MgIrRhAl in F-43m was studied in DFT-LDA, where its density of states within about 0.4 eV of the Fermi energy equals 0.326 states/eV per atom.
Within HSE06 hybrid DFT, Ag4SiGeSe2Te4 in Cm is found to have a calculated electronic band gap of 0.82 eV.
Cs2KRbIn4O4 in P1 was studied in SOGGA, where its V/N equals 25.0 Å3/atom.
The (110) facet of cubic TiNbVIr in F$\bar{4}$3m (10.9 Å film) was studied in DFT-LDA (remark: doubtful: it includes the strain energy of another functional's geometry), where its surface energy γ equals 3.04 J m⁻².
Within HSEsol, S substituting for O (site 5 of 5) in SiO2 in Cmc21 (6.25% S) is found to have a calculated max. energy gap near E$_{F}$ of 6.141 eV and a calculated ε(lowest unoccupied) − ε(highest occupied) of 6.141 eV. Measurements on undoped SiO2 (phase not stated) find a band gap of 9.0 eV (indirect).
A neutral rhodium interstitial (Rh$_\text{i}$) in hexagonal La$_{6}$RhZn$_{2}$ in P$\bar{6}$2m (27-atom cell, from the pure elements) was studied in DFT (PBEsol), where its formation enthalpy equals -1.12 eV.
rhombohedral In$_{4}$Al$_{2}$P$_{3}$As$_{3}$ in R3 was studied in PBEsol+D3(BJ) (remark: doubtful: it includes the strain energy of another functional's geometry), where its formation enthalpy equals -0.21 eV per atom.
Hf4ZrC2N3 in C2/m was studied in PET-OMAD-S (machine-learned potential), where its wavenumber of the lowest-lying optical phonon at the Brillouin zone centre (negative if imaginary) equals 118.7 cm^-1.